Simulation summary

## ruthenium dioxide [P4₂/mnm], +1.5% biaxial strain in the (110) plane
DFT-PBEsol results
remark: without LO-TO splitting
highest zone-center phonon frequency: 700 cm-1
experiment: unstrained RuO2 (rutile, P42/mnm): highest zone-centre phonon = 716 cm⁻¹ (single crystal, B2g, highest of Raman-active modes only, Raman scattering)

## HfZrSnS₆ [P312]
rVV10 results
remark: without LO-TO splitting
highest zone-center phonon frequency: 317 cm-1